First-principles data

| crystal | symmetry | system | theory | result |
|---|---|---|---|---|
| BaSrNbWO$_{6}$ | F$\bar{4}$3m, #216 | - | hybrid DFT (HSE06) | computed min. direct gap 0.88 eV |
| NiPt2Au | R-3m | - | DFT (r2SCAN) | Ni-projected spin moment magnitude from a calculation with spin-orbit coupling 1.13 μ_B; Pt-projected spin moment magnitude from a calculation with spin-orbit coupling 0.20 μ_B; total spin magnetic moment with spin-orbit coupling 1.46 μB per formula unit |
| Ir$_{2}$HfAl | I4/mmm, #139 | 193Ir Mössbauer effect | DFT (r2SCAN) | Ir isomer shift relative to Ir metal 0.28 mm/s |
| Ba$_{4}$Bi$_{3}$F$_{17}$ | P1, #1 | - | DFT (r2SCAN) | distance between the nearest bismuth and fluorine atoms 2.27 angstrom; distance between the nearest barium and fluorine atoms 2.62 angstrom; nearest-neighbour spacing d(F–F) 2.82 angstrom |
| Ba$_{2}$CrThTe$_{7}$ | Pnma, #62 | - | r2SCAN+rVV10 | formation energy per atom -1.30 eV atom⁻¹ |
| Rb2TiSb2 | Ibam | - | r2SCAN+rVV10 | electron effective mass m* 3.00 mₑ |
| Er4Rh7Ge6 | Im-3m | - | DFT (r2SCAN) | Ge 4p orbital occupancy per atom 2.8; band center ε_4p − E$_{F}$ of occupied Ge states -3.30 eV |
| Ba$_{2}$Sr$_{3}$Ca$_{2}$ | C2/m, #12 | - | DFT (r2SCAN) | zz component of the Ba electric-field-gradient tensor in its principal axis system 2.45 ×10²¹ V/m²; quadrupole asymmetry parameter for barium 0.71; Ba quadrupolar coupling magnitude 14.0 MHz; highest-frequency Ba NQR line 7.57 MHz; zz component of the Ca electric-field-gradient tensor in its principal axis system 0.18 ×10²¹ V/m²; quadrupole asymmetry parameter for calcium 0.22 |